Ba2Cu3O5 (Cmmm), (100) surface, 5.9 Å film; DFT-LDA; DOS within ~0.2 eV of E_F: 0.368 states/eV per atom